DFT results

Calculations on orthorhombic rubidium indium gallium fluoride (RbInGa₂F₈) (space group Pmmn, #59) with HSE06 yield a calculated minimum vertical gap between the valence and conduction bands of 4.31 eV and a calculated electronic band gap E_g with SOC included of 4.31 eV.
Calculations on RaAg2GeS4 (space group I222) with HSE06 yield a calculated minimum vertical gap between the valence and conduction bands of 2.00 eV.
Calculations on Cd2ZnTe3 (space group Cc) with HSE06 yield a calculated minimum vertical gap between the valence and conduction bands of 1.76 eV.
Calculations on orthorhombic beryllium molybdenum nitride (Be₃MoN₄) (space group Pmn2₁, #31) with r2SCANh yield a calculated minimum vertical gap between the valence and conduction bands of 3.72 eV, a calculated electronic band gap E_g with SOC included of 3.53 eV, a density of 4.23 g/cm^3 and a decomposition energy (negative if stable) of 67 meV per atom.
Calculations on SrAg2SiS4 (space group I-42m) with r2SCAN+rVV10 yield a calculated minimum vertical gap between the valence and conduction bands of 1.71 eV.
With HSE06, we obtain for Ge2TeSe (space group Pmc21) a calculated minimum vertical gap between the valence and conduction bands of 1.20 eV and a calculated electronic band gap E_g with SOC included of 0.98 eV.
With HSE06, we obtain for RaBaWO5 (space group C2/m) a calculated minimum vertical gap between the valence and conduction bands of 4.38 eV.
With HSE06, we obtain for rhombohedral strontium mercury sulfide (SrHgS₂) (space group R3̄m, #166) a calculated minimum vertical gap between the valence and conduction bands of 3.78 eV and a calculated electronic band gap E_g with SOC included of 3.13 eV.